{"formula": "C49 titanium disilicide (0 0 1)", "case": "8.8-Å-thick slab", "xc": "PW91", "density of states N(E) averaged over approximately EF ± 0.2 eV [states/eV per atom]": 0.340}
{"formula": "PdTeSe", "sg": "P3m1", "xc": "DFT-LDA", "density of states N(E) averaged over approximately EF ± 0.2 eV [states/eV per atom]": 0.450, "mean carrier speed at the Fermi energy [10⁵ m/s]": 5.695}
{"formula": "cesium (Cs)", "case": "(110) film, thickness ≈ 8 Å, Ba substituted for the outermost Cs", "xc": "r2SCAN+D3(BJ)", "density of states N(E) averaged over approximately EF ± 0.2 eV [states/eV per atom]": 1.769}
{"formula": "O'3-sodium nickel oxide (1 0 0)", "sg": "C2/m", "case": "10.0-Å-thick slab", "xc": "GGA-PBEsol", "density of states N(E) averaged over approximately EF ± 0.2 eV [states/eV per atom]": 0.241, "degree of spin polarisation around EF [%]": -49.10, "maximum site-projected spin moment [Bohr magnetons]": 0.690}
{"formula": "germanium diselenide (GeSe₂)", "sg": "P3̄m1", "case": "sheet, layer count 2", "xc": "DFT-LDA", "density of states N(E) averaged over approximately EF ± 0.2 eV [states/eV per atom]": 0.308}
{"formula": "gamma-CuTi-type TiAg (1 0 0)", "case": "10.1-Å-thick slab", "xc": "DFT-LDA", "density of states N(E) averaged over approximately EF ± 0.2 eV [states/eV per atom]": 0.793}
{"formula": "SrPtZnGa", "sg": "R3m", "case": "(11-20) surface, 6.5 Å film", "xc": "GGA-PBEsol", "density of states N(E) averaged over approximately EF ± 0.2 eV [states/eV per atom]": 0.385}
{"formula": "WMo₃C₄", "sg": "Imm2", "xc": "r²SCAN", "density of states N(E) averaged over approximately EF ± 0.2 eV [states/eV per atom]": 0.178}